crystal  space group  case  functional  remark  smallest-magnitude principal value of the ¹¹B hyperfine tensor [MHz]  ¹¹B principal hyperfine component A2 (intermediate in magnitude) [MHz]  ¹¹B principal hyperfine component Azz (largest in magnitude) [MHz]  core-polarization correction to the ¹¹B Fermi-contact hyperfine coupling [MHz]
BN  F-43m  Mg on B's site next to interstitial H, charge -1, spin 1/2, about C3v symmetry, nucleus: B with 4 N at 1.51 to 1.61 Å and 1 H at 1.61 Å, 1.61 Å from the atom with the most spin, mean of 3 alike  DFT-HSE06  this charge is never the stable one; in a test radical the isotropic part was over 25% off the all-electron value  0.28  0.54  7.00  1.77